Calculated properties

a mean-field microkinetic model on rev-vdW-DF2 (worse than guessing on published processes) predicts that thermal ALD of Co on Co(0001) from Co(CH2CHCH2)(CO)3, then H2O (doses: 10 Pa for 2 s then 100 Pa for 10 s, with 5 s purges) (remark: this model missed its lab check; may miss an oxide, with no Hubbard U; the model has no sink for the precursor's carbon, so any that stays limits growth; saturation is unsure, as dense layers rebuild the surface; self-limited growth, with solid C favoured) has a net Co GPC at 200 °C of 0.52 atoms/nm².

a mean-field microkinetic model on r2SCAN+rVV10//rev-vdW-DF2 (worse than guessing on published processes) predicts that thermal ALD of CoSi<sub>2</sub> on Co/Si-terminated CoSi<sub>2</sub>(110) using sequential pulses of CpCo(CO)2, SiCl<sub>4</sub> and H<sub>2</sub> (doses: 10 Pa for 2 s then 100 Pa for 10 s then 100 Pa for 10 s, with 5 s purges) (remark: this model missed its lab check; the precursor already loosens a ligand as it lands; the model has no sink for the precursor's carbon, so any that stays limits growth; no growth of CoSi2; that may be false, as this functional puts deposition too far uphill) has a net Co GPC at 100 °C of 0.00 atoms/nm², a net Si GPC at 100 °C of 0.00 atoms/nm², a net Co GPC at 200 °C of 0.00 atoms/nm² and a net Si GPC at 200 °C of 0.00 atoms/nm².

a mean-field microkinetic model on r2SCAN+rVV10//rev-vdW-DF2 (worse than guessing on published processes) gives sequential thermal exposure of Co/Si-terminated CoSi(100) to the amidinate Co(iPr-amd)2 and then Si<sub>3</sub>H<sub>8</sub> for CoSi ALD (doses: 10 Pa for 2 s then 100 Pa for 10 s, with 5 s purges, iPr-amd: N,N'-diisopropylacetamidinate) (remark: this model missed its lab check; growth from the precursor alone may be false; the precursor already loosens a ligand as it lands; the model has no sink for the precursor's carbon, so any that stays limits growth; the precursor may be bound too weakly, as this method favours another spin; the slab's lower magnetic state isn't used; no growth of CoSi, with solid Si3N4 favoured; that may be false, as this functional puts deposition too far uphill) a net Co GPC at 100 °C of 0.042 atoms/nm², a net Si GPC at 100 °C of 0.084 atoms/nm², a net Co GPC at 200 °C of 0.00 atoms/nm² and a net Si GPC at 200 °C of 0.00 atoms/nm².